Simulation summary

Calculations on Pt2NiAgAl6 [P3m1] with vdW-DF2 yield a density of states within about 0.2 eV of the Fermi level of 0.195 states/eV per atom. With DFT-r2SCAN, we obtain for Ti2TaRu3 [Cmmm] a density of states within about 0.2 eV of the Fermi level of 0.577 states/eV per atom. Calculations on U2Nb [I4/mmm] with WC yield a density of states within about 0.2 eV of the Fermi level of 2.320 states/eV per atom and a mean Fermi velocity of 2.051 10⁵ m/s. Calculations on Ni3AlZn2Ga [C2/m] ((010) plane strained biaxially by -1.6%) with DFT-PBEsol yield a density of states within about 0.2 eV of the Fermi level of 0.490 states/eV per atom, an energy relative to the unstrained cell of 6.256 meV/atom and a mean in-plane stress, positive in tension of -4.789 GPa. Calculations on Ti2V2CN3 [Cmmm] (+1.2% uniaxial strain along [001]) with DFT-r2SCAN yield a density of states within about 0.2 eV of the Fermi level of 0.491 states/eV per atom, an energy relative to the unstrained cell of 1.781 meV/atom and a uniaxial stress, positive in tension of 5.757 GPa. With HSE12s, we obtain for ordered Mg0.875Zn0.125 [P-6m2] (remark: doubtful) a density of states within about 0.2 eV of the Fermi level of 0.318 states/eV per atom. Calculations on FeIr2Al4 [I4/mmm] (lattice parameters set to FeCo2Al4 values) with DFT-PBEsol yield a density of states within about 0.2 eV of the Fermi level of 0.241 states/eV per atom, a shear modulus (Hill average) of 150.2 GPa, a Young's modulus (Hill average) of 386.4 GPa, an elastic constant C11 of 450.4 GPa, an elastic constant C12 of 215.2 GPa and an elastic constant C13 of 219.3 GPa. Calculations on Sr4Pt3P [Pmm2] with r2SCAN+rVV10 yield a density of states within about 0.2 eV of the Fermi level of 0.263 states/eV per atom. With DFT (LDA), we obtain for C54 TiGe2 [Fddd] (+3% uniaxial strain along [100]) a density of states within about 0.2 eV of the Fermi level of 0.344 states/eV per atom, an energy relative to the unstrained cell of 9.133 meV/atom and a uniaxial stress, positive in tension of 6.347 GPa. With DFT (LDA), we obtain for CoCuP [F-43m] (lattice parameters set to CoCuAs values) a density of states within about 0.2 eV of the Fermi level of 0.887 states/eV per atom, a mean Fermi velocity of 4.184 10⁵ m/s and a largest spin moment on one atom of 0.000 μB. Calculations on PbSrCrSnO6 [F-43m] (lattice parameters set to BaSrCrSnO6 values) with DFT-PBEsol (remark: doubtful: the average over energy may be far from the value at the Fermi level itself, and can even change the other way) yield a density of states within about 0.2 eV of the Fermi level of 0.436 states/eV per atom. With r2SCAN+rVV10, we obtain for CuNb2Se6 [C2/m] a density of states within about 0.2 eV of the Fermi level of 0.380 states/eV per atom. With r2SCAN+rVV10, we obtain for MnGa2Al6 [P-62m] (-2% strain applied along the [0001] axis) a density of states within about 0.2 eV of the Fermi level of 0.271 states/eV per atom, an energy relative to the unstrained cell of 2.457 meV/atom and a uniaxial stress, positive in tension of -2.599 GPa. With AM05, we obtain for YLaAl4 [F-43m] a density of states within about 0.2 eV of the Fermi level of 0.668 states/eV per atom. With EV93, we obtain for MgCo2 [Fd-3m] (magnetic configuration: parallel) a density of states within about 0.2 eV of the Fermi level of 1.020 states/eV per atom, a spin polarisation near the Fermi level of -70.20 % and a largest spin moment on one atom of 1.583 μB. Calculations on L12 Cu3Ag [Pm-3m] with DFT-PBEsol yield a density of states within about 0.2 eV of the Fermi level of 0.307 states/eV per atom, a shear modulus (Hill average) of 49.95 GPa, a Young's modulus (Hill average) of 134.8 GPa, an elastic constant C11 of 184.8 GPa, an elastic constant C12 of 131.6 GPa and an elastic constant C44 of 76.03 GPa. Calculations on Co2AlSi2 [P-3m1] (-2% biaxial strain in the (0001) plane) with WC yield a density of states within about 0.2 eV of the Fermi level of 0.270 states/eV per atom. Calculations on InN [P-6m2] with MS2 yield a density of states within about 0.2 eV of the Fermi level of 0.125 states/eV per atom. With AM05, we obtain for ScNbMnFe [P42/mmc] a density of states within about 0.2 eV of the Fermi level of 0.957 states/eV per atom, a spin polarisation near the Fermi level of -38.39 % and a largest spin moment on one atom of 0.396 μB. With DFT-PBEsol, we obtain for Ta2In [I4/mmm] a density of states within about 0.2 eV of the Fermi level of 0.715 states/eV per atom, a mean Fermi velocity of 3.942 10⁵ m/s, a shear modulus (Hill average) of 73.72 GPa, a Young's modulus (Hill average) of 191.3 GPa, an elastic constant C11 of 220.3 GPa and an elastic constant C12 of 171.7 GPa. With WC, we obtain for VRu3 [I4/mmm] a density of states within about 0.2 eV of the Fermi level of 1.124 states/eV per atom and a mean Fermi velocity of 4.188 10⁵ m/s. Calculations on Sc4S3 [Cmmm] ([010]–[100] shear strain: +3.38%) with BLYP yield a density of states within about 0.2 eV of the Fermi level of 0.540 states/eV per atom. With DFT-r2SCAN, we obtain for FeNiAl2 [P4/mmm] a density of states within about 0.2 eV of the Fermi level of 0.470 states/eV per atom and a mean Fermi velocity of 3.456 10⁵ m/s. With rev-vdW-DF2, we obtain for HfZrTaS6 [P3m1] (at p = 1 GPa) a density of states within about 0.2 eV of the Fermi level of 0.300 states/eV per atom.